First-principles data

formula, symmetry, case, functional, remark, calculated band gap [eV]
Sn₃S₂Se₄, -, "two-dimensional (2D) nanosheet, biaxial in-plane strain ε = -0.8%", DFT-PBEsol, -, 0.79
AgLi2F3, Immm, at 4.5 GPa, HSE06+D3(BJ), -, 3.53
AlSc₂In₂N₅, R3m, -, DFT-PBE, -, 1.75
LuScO₃ (lutetium scandate), R3m, with the lattice vectors of InScO₃, DFT-PBEsol, doubtful, 3.06
Ge₂Sb₂S₅, Cm, ε_biax = +1% in the (001) plane, HSE06@PBE, -, 0.51
Sr₂LaNbO₆, Pmm2, -, PBE0@PBE, -, 4.75
ScBi2FeO6, R3, -, DFT (r2SCAN), -, 1.84
WHf₃S₄Te₄, P3m1, with the lattice vectors of WMo₃S₄Te₄, hybrid DFT (HSE06), -, 0.00